Calculated properties

| Compound | Space group | Case | Theory | Remark | Theoretical energy gap [eV] | expt. |
|---|---|---|---|---|---|---|
| tetragonal MnMoNbTa | P4mm | (110) facet, 6.6 Å film | hybrid DFT (HSE06) | - | 0.0 | - |
| Pb5SSe3Te | Cm | - | r2SCAN+SOC | - | 0.2 | - |
| hexagonal AlAgZr | P6̄m2 | (112̄0) facet, 6.7 Å film | hybrid DFT (HSE06) | - | 0.0 | - |
| TiNb | P4/mmm | (110) surface, 7.2 Å film | DFT (r2SCAN) | - | 0.0 | - |
| cubic Ir₃Mn | Pm3̄m | (111) facet, 8.7 Å film | hybrid DFT (HSE06) | - | 0.0 | - |
| orthorhombic Hf₃CP | Cmcm | - | HSEsol | - | 0.0 | - |
| Cs2Br2ClF3 | P3m1 | - | DD-PBE0 | - | 7.1 | - |
| monoclinic Co₂Fe₃Mn₂ | C2/m | (110) facet, 11.4 Å film | DFT (r2SCAN) | - | 0.0 | - |
| tetragonal In₅Ag | P4/mmm | (110) facet, 9.2 Å film | HISS | - | 0.0 | - |
| tetragonal Ag₂BaGe₂ | I4/mmm | - | hybrid DFT (HSE06) | - | 0.0 | - |
| hexagonal Sn₂Al₃CoLa₃ | P6̄2m | (101̄0) facet, 6.4 Å film | hybrid DFT (HSE06) | - | 0.0 | - |
| hexagonal Sn₃NiPd₂La₃ | P6̄2m | (101̄0) facet, 19.7 Å film | optPBE-vdW | - | 0.0 | - |
| SrRh2As2 | P21/c | (110) surface, 7.8 Å film | DFT (PBEsol) | - | 0.0 | - |
| Cu2CdGeSTe3 | Cm | (010) surface, 12.7 Å film | DFT (PBEsol) | - | 0.5 | - |
| rhombohedral SnInBr₃ | R3̄ | (0001) facet, 14.2 Å film | HLE17 | - | 3.1 | - |
| orthorhombic NiPS | Pca2₁ | (110) facet, 7.7 Å film | DFT (PBEsol) | - | 0.0 | - |
| monoclinic ScSbS₃ | P2₁/m | - | rVV10 | - | 0.8 | - |
| AuCu2In4 | - | (100) film, about 11 Å thick (on the ordered crystal's own axes), with Ag for the outermost In | DFT (r2SCAN) | - | 0.0 | - |
| orthorhombic GeAs₂ | Pbam | sheet, 1 layer | HSE06+D3(BJ) | - | 1.8 | bulk GeAs2 (orthorhombic GeAs2 type, Pbam): band gap = 1.06 eV |
| Ga2Al3As3Sb2 | I-4m2 | (100) surface, 6.2 Å film | GAM | doubtful: the gap is so narrow that the bands may be crossed or inverted | 0.1 | - |
| orthorhombic Mo₂WTaGe₄Si₄ | Imm2 | - | BLYP | - | 0.0 | - |
| ZrPdSb | Pnma | - | mBEEF | - | 0.0 | - |
| ZnAgTe₂ | - | (110) film, about 9 Å thick, with S for the outermost Te | SOGGA | - | 0.0 | - |
| monoclinic Y₆PSe₃S₂ | C2/m | (010) facet, 17.7 Å film | r2SCAN+rVV10 | - | 0.0 | - |